formula; space group; system; theory; remark; ⁹¹Zr anisotropic hyperfine coupling constant b (A∥ = a + 2b) [MHz]
monoclinic ZrO2; P21/c; Mg on Zr's site next to Si on Zr's site, charge -1, spin 1/2, about C1 symmetry, nucleus: Zr with 7 O at 2.09 to 2.19 Å, 2.09 Å from the atom with the most spin; DD-PBE0 on HSE06 geometries; "this charge is never the stable one; the isotropic part lacks core polarization"; 0.47
ordered Hf0.5Zr0.5O2; Pc; Sc(Hf)-F(O) complex, polar orthorhombic phase, Hf and Zr in alternate (001) planes, charge -1, spin 1/2, on the O site with 2 Hf and 1 Zr at a mean 2.11 Å, about C1 symmetry, nucleus: Zr with 7 O at 2.02 to 2.30 Å, 3.52 Å from the atom with the most spin; HSE06; "hardly checked against measurements for such a metal; the orbital term is left out, and may be large; the isotropic part lacks core polarization"; 0.54